Simulation summary

rutile TiO2 with 4 Zn for Ti and 8 Sb for Ti in 12 formula units, lowest arrangement found, stress-free, space group P42/mnm, the ideal rutile cell's axes a ≤ b; PBEsol on r2SCAN+rVV10 geometries (remark: not checked against measurements); mean Born effective charge of O along a: -2.00 e; mean Born effective charge of O along b: -2.00 e; mean Born effective charge of O along c: -2.16 e
B-doped rock-salt MgO with 2 Mg vacancies (4 B for Mg in 16 formula units), most stable configuration found, fully relaxed, monoclinic Cm, pseudocubic a ≤ b ≤ c; PBEsol on r2SCAN+rVV10 geometries (remark: not checked against measurements; the rock-salt cell is partly reconstructed); mean Born effective charge of O along a: -1.70 e; mean Born effective charge of O along b: -1.70 e; mean Born effective charge of O along c: -1.76 e
Sr/Zr co-doped CaTiO3 perovskite (4 Sr replacing Ca and 4 Zr replacing Ti per 8 f.u.), single stress-free SQS cell, P1, axes apc ≤ bpc ≤ cpc; PBEsol on r2SCAN+rVV10 geometries (remark: not checked against measurements); mean Born effective charge of O along a: -2.89 e; mean Born effective charge of O along b: -2.83 e; mean Born effective charge of O along c: -2.73 e
rock-salt MgO with 2 Zn for Mg in 16 formula units, one quasi-random cell, stress-free, space group Fmmm, pseudocubic axes a ≤ b ≤ c; PBEsol on r2SCAN+rVV10 geometries (remark: not checked against measurements); mean Born effective charge of O along a: -2.01 e; mean Born effective charge of O along b: -2.01 e; mean Born effective charge of O along c: -2.01 e